Calculations on rock-salt SnAs (Fm-3m) (averaged over orientations, single crystal with fully diffuse surfaces) with r2SCAN + SOC + a Boltzmann size-effect model (remark: not checked against measurements; its bulk resistivity comes from a calculation that missed its lab check; the phonons aren't converged) yield a thin-film resistivity at 295 K and 5 nm thickness of 20.0 μΩ cm, a thin-film resistivity at 295 K and 10 nm thickness of 14.7 μΩ cm, a thin-film resistivity at 295 K and 20 nm thickness of 12.1 μΩ cm and a thin-film resistivity at 295 K and 50 nm thickness of 10.6 μΩ cm. Calculations on Ni₃Sb (Pmmn) (orientation-averaged, single crystal, totally diffuse boundaries (p = 0), setting with a < b) with PBEsol + a Boltzmann size-effect model (remark: not checked against measurements; its bulk resistivity comes from a calculation that missed its lab check) yield a thin-film resistivity at 295 K and 5 nm thickness of 20.6 μΩ cm, a thin-film resistivity at 295 K and 10 nm thickness of 16.1 μΩ cm, a thin-film resistivity at 295 K and 20 nm thickness of 13.7 μΩ cm and a thin-film resistivity at 295 K and 50 nm thickness of 12.4 μΩ cm. With r2SCAN + a Boltzmann size-effect model, we obtain for Ag₅Ba (P6/mmm) ((0001) surface orientation, in-plane transport direction orthogonal to [11-20], no grain boundaries, purely diffuse surface scattering) (remark: not checked against measurements; its bulk resistivity comes from a calculation that missed its lab check) a thin-film resistivity at 295 K and 5 nm thickness of 61.2 μΩ cm, a thin-film resistivity at 295 K and 10 nm thickness of 50.1 μΩ cm and a thin-film resistivity at 295 K and 20 nm thickness of 43.9 μΩ cm. Calculations on Co₂Si₂Zr (I4/mmm) (orientation-averaged, single crystal, diffuse surface scattering (p = 0)) with r2SCAN + a Boltzmann size-effect model (remark: not checked against measurements; its bulk resistivity comes from a calculation that missed its lab check) yield a thin-film resistivity at 295 K and 5 nm thickness of 28.0 μΩ cm, a thin-film resistivity at 295 K and 10 nm thickness of 21.1 μΩ cm, a thin-film resistivity at 295 K and 20 nm thickness of 17.4 μΩ cm and a thin-film resistivity at 295 K and 50 nm thickness of 15.2 μΩ cm. With r2SCAN + a Boltzmann size-effect model, we obtain for BLuNi₄ (P6/mmm) ((10-10) single crystal, transport along [-12-10], fully diffuse surface scattering (p = 0)) (remark: not checked against measurements; its bulk resistivity comes from a calculation that missed its lab check) a thin-film resistivity at 295 K and 5 nm thickness of 44.0 μΩ cm, a thin-film resistivity at 295 K and 10 nm thickness of 35.7 μΩ cm and a thin-film resistivity at 295 K and 20 nm thickness of 31.1 μΩ cm. Calculations on Ta3Be2 (P4/mbm) ((001) top surface, current along [100], single crystal with fully diffuse surfaces) with r2SCAN + a Boltzmann size-effect model (remark: not checked against measurements; its bulk resistivity comes from a calculation that missed its lab check; the phonons aren't converged) yield a thin-film resistivity at 295 K and 5 nm thickness of 50.6 μΩ cm, a thin-film resistivity at 295 K and 10 nm thickness of 44.3 μΩ cm and a thin-film resistivity at 295 K and 20 nm thickness of 41.2 μΩ cm. Calculations on Ag₂AlSc (Fm-3m) (orientation-averaged, single crystal, diffuse surface scattering (p = 0)) with r2SCAN + a Boltzmann size-effect model (remark: not checked against measurements; its bulk resistivity comes from a calculation that missed its lab check) yield a thin-film resistivity at 295 K and 5 nm thickness of 31.8 μΩ cm, a thin-film resistivity at 295 K and 10 nm thickness of 24.5 μΩ cm, a thin-film resistivity at 295 K and 20 nm thickness of 20.7 μΩ cm and a thin-film resistivity at 295 K and 50 nm thickness of 18.5 μΩ cm. Calculations on BPd₂ (Pnnm) ((100) surface orientation, in-plane transport direction orthogonal to [001], no grain boundaries, purely diffuse surface scattering) with r2SCAN + a Boltzmann size-effect model (remark: not checked against measurements; its bulk resistivity comes from a calculation that missed its lab check) yield a thin-film resistivity at 295 K and 5 nm thickness of 16.5 μΩ cm, a thin-film resistivity at 295 K and 10 nm thickness of 12.6 μΩ cm and a thin-film resistivity at 295 K and 20 nm thickness of 10.3 μΩ cm. Calculations on PdY (Cmcm) ((101) surface orientation, in-plane transport direction orthogonal to [10-1], no grain boundaries, purely diffuse surface scattering) with r2SCAN + a Boltzmann size-effect model (remark: not checked against measurements; its bulk resistivity comes from a calculation that missed its lab check) yield a thin-film resistivity at 295 K and 5 nm thickness of 57.2 μΩ cm, a thin-film resistivity at 295 K and 10 nm thickness of 41.7 μΩ cm and a thin-film resistivity at 295 K and 20 nm thickness of 33.8 μΩ cm. With r2SCAN + a Boltzmann size-effect model, we obtain for Ni3Si (Pm-3m) ((110) top surface, current along [001], single crystal with fully diffuse surfaces) (remark: not checked against measurements; its bulk resistivity comes from a calculation that missed its lab check) a thin-film resistivity at 295 K and 5 nm thickness of 57.6 μΩ cm, a thin-film resistivity at 295 K and 10 nm thickness of 46.8 μΩ cm and a thin-film resistivity at 295 K and 20 nm thickness of 41.0 μΩ cm. Calculations on YNi2Si2 (I4/mmm) (averaged over orientations, single crystal with fully diffuse surfaces) with PBEsol + a Boltzmann size-effect model (remark: not checked against measurements; its bulk resistivity comes from a calculation that missed its lab check) yield a thin-film resistivity at 295 K and 5 nm thickness of 28.5 μΩ cm, a thin-film resistivity at 295 K and 10 nm thickness of 23.0 μΩ cm, a thin-film resistivity at 295 K and 20 nm thickness of 20.2 μΩ cm and a thin-film resistivity at 295 K and 50 nm thickness of 18.5 μΩ cm. Calculations on Cu2Al3 (P-3m1) ((0001) top surface, current in that plane and perpendicular to [11-20], single crystal with fully diffuse surfaces) with r2SCAN + a Boltzmann size-effect model (remark: not checked against measurements; its bulk resistivity comes from a calculation that missed its lab check) yield a thin-film resistivity at 295 K and 5 nm thickness of 22.0 μΩ cm, a thin-film resistivity at 295 K and 10 nm thickness of 14.3 μΩ cm and a thin-film resistivity at 295 K and 20 nm thickness of 10.1 μΩ cm. With r2SCAN + a Boltzmann size-effect model, we obtain for A15 Mo3Si (Pm-3n) ((110) top surface, current along [001], single crystal with fully diffuse surfaces) (remark: not checked against measurements; its bulk resistivity comes from a calculation that missed its lab check) a thin-film resistivity at 295 K and 5 nm thickness of 22.5 μΩ cm, a thin-film resistivity at 295 K and 10 nm thickness of 17.8 μΩ cm and a thin-film resistivity at 295 K and 20 nm thickness of 15.3 μΩ cm. With r2SCAN + a Boltzmann size-effect model, we obtain for L12 NbRu₃ ((001) surface orientation, in-plane transport direction orthogonal to [100], no grain boundaries, purely diffuse surface scattering) (remark: not checked against measurements; its bulk resistivity comes from a calculation that missed its lab check) a thin-film resistivity at 295 K and 5 nm thickness of 18.3 μΩ cm, a thin-film resistivity at 295 K and 10 nm thickness of 15.6 μΩ cm and a thin-film resistivity at 295 K and 20 nm thickness of 14.1 μΩ cm. With RPBE + a Boltzmann size-effect model, we obtain for D022 Ni₃V (orientation-averaged, single crystal, diffuse surface scattering (p = 0)) (remark: not checked against measurements; its bulk resistivity comes from a calculation that missed its lab check) a thin-film resistivity at 295 K and 5 nm thickness of 28.0 μΩ cm, a thin-film resistivity at 295 K and 10 nm thickness of 21.9 μΩ cm, a thin-film resistivity at 295 K and 20 nm thickness of 18.7 μΩ cm and a thin-film resistivity at 295 K and 50 nm thickness of 16.8 μΩ cm. With r2SCAN + a Boltzmann size-effect model, we obtain for GeMgNi (Pnma) ((111) surface orientation, in-plane transport direction orthogonal to [1-10], no grain boundaries, purely diffuse surface scattering) (remark: not checked against measurements; its bulk resistivity comes from a calculation that missed its lab check) a thin-film resistivity at 295 K and 5 nm thickness of 35.7 μΩ cm, a thin-film resistivity at 295 K and 10 nm thickness of 26.6 μΩ cm and a thin-film resistivity at 295 K and 20 nm thickness of 21.7 μΩ cm.